## Si-I, copper on a lattice site, charge -2, spin 1/2, about Cs symmetry, nucleus: Si with 4 Si at 2.36 to 2.37 Å, 2.37 Å from the atom with the most spin, mean of 2 alike
HSE06 results
spin density integrated over the atom's Voronoi cell: 0.029 electrons
s contribution to the site's PAW-sphere spin magnetisation: 0.002 electrons
spin-up minus spin-down p occupation in the atom's PAW sphere: 0.005 electrons
d-projected spin magnetization within the atom's PAW sphere: 0.003 electrons